{"formula": "a-InGaZnO4 cooled at a rate of 3 × 10¹² K/s", "case": "O atom (bonded to 1 In, 2 Ga and 1 Zn; 2.71 Å from the defect) at an O vacancy holding one H (charge -1; as H on metal; the missing O was bonded to 1 In, 1 Ga and 2 Zn; nearest metals Ga at 1.7 Å, Zn at 1.9 Å, In at 2.4 Å, Zn at 2.5 Å and Ga at 3.5 Å)", "xc": "r2SCAN", "remark": "not checked against measurements; a learned potential made the glass; it may ionize in a larger cell; metals trap two of the electrons, and in HSE06 such forms are almost never as stable as charge +1; without the cell's charged background, about 0.2 eV higher per unit of positive charge; with the core hole its sign may differ", "initial-state contribution to the O 1s binding energy shift from the average over O atoms in the defect-free film [eV]": 0.14, "O 1s BE shift (initial state only, same atom, defective minus pristine) [eV]": -0.21}